Simulation summary

- hexagonal GaN, F_N center, neutral, F relaxed off the site, like an interstitial beside a vacancy, 1e20 defects/cm³: HSE06 (partly with r2SCAN force constants) + T-matrix and Boltzmann transport (remark: the same calculation in r2SCAN missed its lab check; rough, as an atom is too loosely held to be harmonic) average mass-only phonon-defect scattering rate at 1 THz 0.00021 ns⁻¹, average mass-only phonon-defect scattering rate at 1.5 THz 0.0011 ns⁻¹, average mass-only phonon-defect scattering rate at 2 THz 0.0033 ns⁻¹, average mass-only phonon-defect scattering rate at 3 THz 0.017 ns⁻¹, average mass-only phonon-defect scattering rate at 4 THz 0.063 ns⁻¹, average mass-only phonon-defect scattering rate at 6 THz 0.10 ns⁻¹
- glassy Si₃N₄, reaction Si-N + NH3 → Si-NH2 + H-N of one molecule with one Si-N bond, at one 1.8 Å bond picked for a low transition state, with the attacked Si bonded to 4 N, and the leaving N to 3 Si at angles of 114° and 115° to the bond: PBE0-D3(BJ) on r2SCAN+rVV10 geometries (remark: barely checked against measurements; a learned potential made the glass; other bonds change too; probably about 0.2 eV too low, to judge by coupled cluster on molecules; the attacked bond doesn't fully break) saddle-point energy (isolated molecule + pristine glass taken as zero) 0.78 eV
- amorphous InGaZnO4 of low density (4.75 g/cm³), O atom (neighbours Ga at 1.84 Å (which has 4 O), Ga at 1.89 Å (4 O), In at 2.25 Å (4 O), Zn at 2.44 Å (4 O); 2.61 Å from the defect) at an O vacancy holding two H (charge 0; as two H on metals; the missing O was bonded to 2 In and 1 Zn; nearest metals In at 2.1 Å, In at 2.5 Å, Zn at 2.5 Å, Zn at 2.6 Å and Zn at 3.7 Å): r2SCAN meta-GGA (remark: not checked against measurements; a learned potential made the glass; with the core hole its sign may differ) O 1s BE shift (initial state only) vs. mean O BE of the defect-free film -0.01 eV, O 1s BE shift (initial state only, same atom, defective minus pristine) -0.66 eV
- buckled-dimer p(2×2) phase of the pristine Si(100) surface, etch step F2(g) → 2 F (each on 1 Si) (F2 breaking its F-F bond), 1.18 nm² cell: r2SCAN+rVV10 change in zero-point energy from the separated reactants to the product 0.08 eV